Computed values

Task: estimate the r²SCAN+rVV10//rev-vdW-DF2 result for the reaction H2O* → OH* + H* on Rh(111) precovered with 3.0 PF3 per nm² (1.01 nm² cell) (remark: not checked against measurements; the slab's lower magnetic state isn't used).
Answer: reaction energy with each species adsorbed separately -0.09 eV

Task: estimate the rev-vdW-DF2//r²SCAN+rVV10 result for the GaN(0001) surface precovered with 3/4 ML NH₂ and 1/4 ML NH₃ atop Ga, with 3.8 HF per nm² then adsorbed (surface unit cell of 1.05 nm²) (remark: the polar slab has an unscreened field).
Answer: change in vacuum level on surface modification, aligned to the potential in the slab interior 0.21 eV

Q: What does GGA-PBEsol give for oxygen atoms inserted at random interstitial positions in trinickel aluminide (Ni₃Al) [Pm3̄m] (12.0 defects per 100 lattice sites, initialized ferromagnetically)?
A: The RMS atomic displacement from lattice sites is 0.16 angstrom, the largest principal lattice strain in any cell vs. the perfect crystal at the same volume (±2 points) is 0.7 %, the mean coordination number (CN) of an interstitial with Al atoms is 2 and the mean coordination number (CN) of an interstitial with Ni atoms is 4.

Task: estimate the RPBE//rev-vdW-DF2 result for the reaction Ti(CH3C(CH3)O)* → Ti* + CH3C(CH3)O* on Si/Ti-terminated C54-TiSi2(131) (axes a < b < c).
Answer: transition-state energy relative to the adsorbed reactant 1.53 eV

Task: estimate the r²SCAN+rVV10 result for the etch step (*C)2(*CF)CF + HF(g) → (*C)(*CF)CF2 + *CH (HF breaking the C-C back bond) on diamond(100)(2×1) with a single F on every dimer atom (1.01 nm² supercell) (remark: not checked against measurements).
Answer: E_ads of the reactant (negative if bound) -0.12 eV and reaction energy ΔEr (product relative to isolated reactants) 4.50 eV

Task: estimate the DD-r²SCAN result for Ir on Ti's site in rutile TiO2 [P42/mnm] (net spin 3 μB at charge +2 and 2 μB at charge +1) (remark: depends on the cell's size).
Answer: ΔQ (+2/+1) 1.59 amu^½ Å and maximum atomic displacement between charge states +2 and +1 0.09 angstrom

Q: What does LAK on r²SCAN geometries give for a Ga atom (bonded to 4 O; 3.90 Å from the defect) at an O vacancy (charge 0; the missing O was bonded to 1 In and 3 Zn; nearest metals In at 1.8 Å, Zn at 1.9 Å, Zn at 2.1 Å, Zn at 2.7 Å and Zn at 3.7 Å) in a-In–Ga–Zn–O with cation ratio In:Ga:Zn = 5:1:6 (remark: such values missed their lab check; a learned potential made the glass; the sign means little, as η is near 1)?
A: The ⁷¹Ga quadrupole coupling C_Q (eQV_zz/h) is -17.7 MHz.

Task: estimate the GGA-PBEsol result for the band of the symmetric N-H stretch of weakly hydrogen-bonded NH2 bonded to Si (one mode per cell) at the reacting site after the step N-H* + HfCl4 → N-HfCl3* + HCl on β-Si₃N₄(101̄0) with NH₂ and NH coverages of 4.5 and 4.5 nm⁻² (1.3 nm² supercell) (remark: the product may have lower forms).
Answer: bond length averaged over the stretching bonds 1.030 angstrom

Q: What does GGA-PBEsol give for germanium-doped wurtzite ZnO (2.08% of the cation sites) with 2.08% compensating cation vacancies (fully relaxed Zn₄₆GeO₄₈ supercell, one special quasi-random structure) (remark: not checked against measurements)?
A: The static dielectric tensor component ε11 = ε22 at constant strain (3 ∥ c) is 10.21 and the εzz (static, z ∥ c) at constant strain is 11.26.

Task: estimate the r²SCAN on HSE06 geometries result for Ag on Si's site in 4H-SiC [P63mc] (4H polytype, charge 0, spin 3/2, on the hexagonal site of Si, about C3v symmetry, nucleus: C with 4 Si at 1.87 to 1.89 Å, 4.78 Å from the atom with the most spin, mean of 6 alike).
Answer: spin density integrated over the atom's Voronoi cell 0.045 electrons

Task: estimate the rev-vdW-DF2 result for the band of the C-H stretch of CH3 bonded to Ga and Mo (the lower in wavenumber of 2 such; one mode per cell) at the reacting site after the step GaMe3 → GaMe2* + Me* on bare Mo(110) (1.1 nm² cell) (remark: not checked against measurements; the product may have lower forms).
Answer: infrared band strength per cell for out-of-plane polarisation 0.5 km/mol

Q: What does DD-RSH-CAM give for Gd_Si in hafnon (hafnium(IV) silicate) (remark: the carriers may be the host's own; a charge may not be stable; this method missed its lab check)?
A: The maximum stable charge state is 3 e.

Q: What does r²SCAN with HSE06 band edges give for Tiᵢ in ordered Mg₀.₁₂₅Zn₀.₈₇₅Se [F4̄3m] (ordered structure, atoms exchanged with the bulk elements) (remark: a lower state may be missing; not checked against measurements)?
A: The formation energy (EF = Eg/2) is 0.91 eV and the q minimizing the formation energy E_f(q) at EF = Eg/2 above the VBM is 2 e.

Task: estimate the rev-vdW-DF2 result for Cu(P(CH3)3)(acac) adsorbed on Al/Cu-terminated θ-CuAl2(101) (acac: acetylacetonate) (remark: this method missed its lab check on binding energies; some starts fell apart, so it may be short-lived).
Answer: harmonic-oscillator adsorption free energy at 10 Pa, 200 °C -1.20 eV, harmonic-oscillator adsorption free energy at 10 Pa, 300 °C -0.90 eV and harmonic-oscillator adsorption free energy at 10 Pa, 400 °C -0.61 eV

Q: What does ωB97X-D3(BJ) give for the gas-phase protolysis BCl2OH + H2O → BCl(OH)2 + HCl?
A: The d(B–O) of the new bond in the first product is 1.35 angstrom, the Mayer bond index for the B-O bond formed in the first product is 1.48, the B Hirshfeld charge (first product) is 0.27 e, the r_H–Cl (new bond in product 2) is 1.28 angstrom and the Mayer's bond order for the new hydrogen-chlorine bond in the second-listed product is 0.99.

Q: What does DD-RSH-CAM give for Coᵢ in tetragonal lead titanium oxide [P4mm]?
A: The r_min(Co–O), charge state q = -1 is 1.96 angstrom.

Task: estimate the PBEsol on r²SCAN geometries result for the recoil ejection of O from the surface of initially bare cubic TaN(100), then modified (added O: 5.2 per nm²) (outward normal impulse on an outermost oxygen atom bound to the surface via 2 tantalum neighbors, 0.77 nm² simulation cell at 0 K) (remark: not checked against measurements).
Answer: single-point removal energy of neutral O with no geometry optimization 8.55 eV

Task: estimate the PBEsol ΔSCF on r²SCAN+rVV10 geometries result for a surface Al atom (bonded to 3 N, and to Cl of the adsorbate; level with the adsorbate-free surface's top heavy atom; Al-N 1.88 to 1.94 Å, Al-adsorbate Cl 2.33 Å; one of 2 alike) beside the adsorbed product of the step TiCl4 → TiCl3* + Cl* on bare (101̄0) face of AlN (surface coverage 1.08 nm⁻²) (remark: its lab check passed, but had no case like this; the product may have lower forms).
Answer: Al 2p3/2 binding energy shift relative to the substrate peak 1.23 eV

Q: What does rev-vdW-DF2 give for cyclo[C(CH₂CH₃)CH₂CH₂CH₂CH]_ads → cyclo[C(CH₂CH₃)CH₂CH₂CHCH]_ads + H_ads at the Al/Ru-terminated RuAl(110) surface (remark: this method missed its lab check)?
A: The transition-state energy relative to the adsorbed reactant is 0.33 eV and the transition-state energy referenced to the vapor-phase reactant is -1.11 eV.

Q: What does LAK ΔSCF on r²SCAN geometries give for a Ga atom (neighbours O at 1.83, 1.89, 1.95 and 2.08 Å; H at 1.79 Å; nearest metal In at 3.06 Å; 1.79 Å from the defect) at an O vacancy holding one H (charge +1; as H on metal; the missing O was bonded to 1 In, 1 Ga and 1 Zn; nearest metals Ga at 1.8 Å, In at 2.1 Å, Zn at 2.3 Å, Ga at 3.1 Å and In at 3.7 Å) in amorphous In-Ga-Zn oxide (In:Ga:Zn = 3:2:1) (remark: not checked against measurements; a learned potential made the glass; without the cell's charged background, about 0.2 eV higher per unit of positive charge)?
A: The Ga 2p core-level binding energy shift relative to the Ga average in the defect-free film is 0.46 eV.

Q: What does r²SCAN give for the (Au_Si–Liᵢ) defect complex in c-elemental silicon (total spin moment of 3 μB in the +1 charge state and 2 μB in the 0 charge state) (remark: the spin is unsure)?
A: The ΔQ (+1/0) is 1.00 amu^½ Å and the maximum atomic displacement between charge states +1 and 0 is 0.05 angstrom.

Task: estimate the DD-PBE0 on HSE06 geometries result for the (La_Hf–W_Hf) defect complex in monoclinic hafnium dioxide (charge 0, spin 1/2, about C1 symmetry, nucleus: W with 7 O at 1.92 to 2.23 Å, part of the defect and with the most spin) (remark: transition-metal guests' couplings missed their lab check; much of the isotropic part may be the PAW potential's error; the PAW potential made test molecules' isotropic parts too large; the orbital term is left out, and may be large; the isotropic part lacks core polarization).
Answer: A_iso(¹⁸³W) -197 MHz

Task: estimate the HSE06-D3(BJ)//r²SCAN+rVV10 result for the reaction O-Zr(C5H5)(NMe2)2* + OH → O-Zr(C5H5)(NMe2)(NMeCH2)* + H2O (hydrogen abstraction by a radical; following O-H* + ZrCp(NMe2)3 → O-Zr(C5H5)(NMe2)2* + HNMe2; the grafted Zr is bonded to one O of the surface) on SiO₂(101) (α-cristobalite, 4.9 single silanols/nm²) (1.63 nm² surface cell) (remark: not checked against measurements).
Answer: reaction energy from separated reactants to separated products -1.24 eV

Q: What does r²SCAN-D4/SMD//B3LYP-D4 with no outer waters give for the aqueous conversion of [TeO(C3H3O4)2(OH)3]⁻ (octahedral, singlet, ligand bound by 2 carboxyl O, protonated at carboxyl O ×2) to [Te(C3H2O4)(C3H3O4)(OH)4]⁻ (octahedral, singlet, ligand bound by 2 carboxyl O, protonated at carboxyl O) (balanced by liquid water; ligand, in any protonation state: malonate) (remark: not checked against measurements)?
A: The standard ΔG at 25 °C is 12.1 kJ mol⁻¹.

Task: estimate the PBEsol ΔSCF on HSE06 geometries result for an O atom (bonded to 3 Zr at 2.04 to 2.09 Å; 2.3 Å from the defect's centre; 4.2 Å into the amorphous ZrO2 from the interface) at interstitial H (charge -1; 2.0 Å into the amorphous ZrO2 from the interface) in a stack of amorphous ZrO₂/amorphous Al₂O₃ heterostructure (remark: atoms' shifts narrowly missed their lab check; one small model of the interface).
Answer: oxygen 1s binding energy minus its average over the interior of the amorphous ZrO₂ lacking the defect -0.48 eV, initial-state term of the O 1s XPS chemical shift, measured from the mean peak position within the amorphous ZrO₂ layer of the model without the defect -0.53 eV and O 1s CLS, screening part (ref. mean line inside defect-free a-ZrO₂) 0.05 eV

Q: What does RPBE on r²SCAN geometries give for In diffusion by exchange with a vacancy in ruthenium monosilicide (RuSi) [Pm3̄m] (on the Si sublattice, in a pair with one Si vacancy) (remark: not checked against measurements)?
A: The Eb(solute–vacancy), with Eb > 0 for attraction is 0.17 eV.

Task: estimate the LAK on r²SCAN geometries result for an O atom (bonded to 1 Ga and 2 Zn; 2.86 Å from the defect) at an O vacancy (charge +2; the missing O was bonded to 1 Ga and 3 Zn; nearest metals Zn at 2.3 Å, Zn at 2.5 Å, Zn at 2.6 Å, Ga at 2.8 Å and Zn at 3.2 Å) in amorphous In-Ga-Zn oxide (In:Ga:Zn = 1:3:6) (remark: such values missed their lab check; a learned potential made the glass; includes a lasting rearrangement of the glass).
Answer: C_Q (e²qQ/h) of ¹⁷O 4.13 MHz

Q: What does LC-ωPBE-D3(BJ)/SMD//B3LYP-D4 give for the In-O cleavage reaction in the wet etch of In silicate by aqueous HF₂⁻ (model cluster In(OH)₂(H₂O)-OSi(OH)₃) (3 additional explicit water molecules, 1 M etchant, pathway in which the metal first binds the incoming group) (remark: this method missed its lab check; includes the metal's uptake of water; the metal may hold too few waters; forms with a further bridge, which can be much lower, were left out)?
A: The ΔG of INT3 vs. separated reactants (bond intact, new ligand other than H2O on the metal, 25 °C) is -42.4 kJ mol⁻¹, the ΔG(TS4) vs. separated reactants (In–O cleavage, 25 °C) is -25.8 kJ mol⁻¹ and the G_rel of the product complex (25 °C, reference: infinitely separated reactants) is -47.3 kJ mol⁻¹.

Task: estimate the PBEsol ΔSCF on r²SCAN+rVV10 geometries result for a surface Zr atom (bonded to 6 O, and to Cl of the adsorbate; 1.1 Å below the adsorbate-free surface's top heavy atom) beside the adsorbed product of the step O-H* + AlMe2Cl → O-AlMeCl* + CH4 on hydroxylated m-ZrO₂(001) at a bridging OH coverage of 7.5 nm⁻² (surface coverage 0.93 nm⁻²) (remark: its lab check passed, but had no case like this; the product may have lower forms; less sure for a transition metal in a compound).
Answer: Zr 3d5/2 binding energy shift relative to the substrate peak 0.01 eV

Q: What does rev-vdW-DF2 give for an ordered monolayer of the thiol C6H5F9S (R-SH → RS* + ½ H2, R = 1H,1H,2H,2H-perfluorohexyl) on bare Pt(111) substrate (remark: not checked against measurements; a small difference, which magnifies errors)?
A: The reaction energy ΔEr per molecule inserted into the monolayer (from 2.50 to 3.00 molecules/nm², negative if downhill) is -1.6 eV and the reaction energy ΔEr per molecule inserted into the monolayer (from 3.00 to 3.75 molecules/nm², negative if downhill) is -1.9 eV.

Task: estimate the r²SCAN result for Bi_As at the Ga core of the perfect 60° dislocation in gallium monoarsenide (GaAs) [F4̄3m] (Burgers vector 1/2⟨110⟩, line along ⟨110⟩, glide plane (111), core structure: glide set, with a 5/7 ring and a single period, one defect per 16.0 Å of line) (remark: this method missed its lab check in Si).
Answer: binding energy to the dislocation (positive = attractive) at a Fermi level 0.16 eV above the VBM 0.81 eV and binding energy to the dislocation (positive = attractive) at a Fermi level 0.72 eV above the VBM 0.81 eV

Q: What does LAK on r²SCAN geometries give for a Ga atom (neighbours O at 1.81, 1.92, 1.97 and 2.05 Å; H at 1.70 Å; nearest metal Ga at 3.01 Å; 1.7 Å from the defect) at an O vacancy holding one H (charge 0; as H on metal; the missing O was bonded to 3 Ga; nearest metals Ga at 1.9 Å, Ga at 2.2 Å, Ga at 2.3 Å, Ga at 3.0 Å and Ga at 3.5 Å) in non-crystalline Ga₂O₃ (remark: a learned potential made the glass; this form is never the stable one in HSE06)?
A: The atomic s spin population ρs in the PAW sphere is 0.009 electrons, the atomic p spin population (PAW sphere) is 0.010 electrons and the nd↑ − nd↓ in the atom's PAW sphere is 0.003 electrons.